Simulation summary

Pb2Se3 (space group R-3m) by r2SCAN+rVV10 (remark: without LO-TO splitting) => maximum zone-center phonon frequency (no LO-TO splitting) 156 1/cm
Cd2YSbO6 (space group R3), on the lattice of Cd2YBiO6 by DFT-r2SCAN (remark: without LO-TO splitting) => maximum zone-center phonon frequency (no LO-TO splitting) 658 1/cm
rhombohedral PtSe (space group R3m, rhombohedral), biaxial ε∥ = +1%, (0001) plane by DFT-PBEsol (remark: without LO-TO splitting) => maximum zone-center phonon frequency (no LO-TO splitting) 232 1/cm
rhombohedral SnCd2Zn2Te5 (space group R3m, rhombohedral) by PET-OMat-S (machine-learned potential) (remark: without LO-TO splitting) => maximum zone-center phonon frequency (no LO-TO splitting) 166 1/cm
tetragonal Au2Ag2SnSb (space group I4mm, tetragonal), cell parameters taken from Au2Cu2SnSb by SevenNet-l3i5 (machine-learned potential) (remark: without LO-TO splitting) => maximum zone-center phonon frequency (no LO-TO splitting) 198 1/cm
tetragonal AlGe2Sb (space group I-42d, tetragonal) by DFT-PBEsol (remark: without LO-TO splitting) => maximum zone-center phonon frequency (no LO-TO splitting) 362 1/cm
rhombohedral ordered Sn0.1Ge0.9 (space group R3m, rhombohedral) by MACE-MPA-0 (machine-learned potential) (remark: without LO-TO splitting) => maximum zone-center phonon frequency (no LO-TO splitting) 266 1/cm
Zr4PtCu (space group Cmmm) by DFT-PBEsol (remark: without LO-TO splitting) => maximum zone-center phonon frequency (no LO-TO splitting) 219 1/cm